{"compound": "TaGeSi", "space_group": "I4mm", "method": "PBEsol", "atomic volume [Å^3/atom]": 15.1}
{"compound": "PdCo₃Si₄", "space_group": "R3", "system": "under 4 GPa", "method": "GFN1-xTB (tight binding)", "atomic volume [Å^3/atom]": 12.0}
{"compound": "MoRuN2", "space_group": "Pnnm", "method": "PBEsol", "density of states within about 0.2 eV of the Fermi energy [states/eV per atom]": 0.773}
{"compound": "Zn₂SeTe", "space_group": "P3m1", "method": "PBE", "computed smallest direct gap [eV]": 0.559, "measured": "ZnSe0.5Te0.5 (alloy, F-43m): band gap 2.12 eV"}